r2SCAN+rVV10 gives Sc(SCN)S (P4/nmm) a ρ_calc of 2.19 g/cc, a decomposition energy (negative if stable) of 241 meV per atom, an E_coh per atom of 5.45 eV per atom and a D(EF) of 0.15 per eV per atom.
r²SCAN predicts that MoRhSi (Pnma) has a ρ_calc of 9.02 g/cc, a decomposition energy (negative if stable) of 43 meV per atom, an E_coh per atom of 5.83 eV per atom and a D(EF) of 0.40 per eV per atom.
r2SCAN+rVV10 predicts that BaI4 (P21) has a ρ_calc of 4.91 g/cc and an E_coh per atom of 2.84 eV per atom.
r²SCAN predicts that TlMo₂N₄ (I4̄) has a ρ_calc of 5.13 g/cc, an E_coh per atom of 4.82 eV per atom and a D(EF) of 0.40 per eV per atom.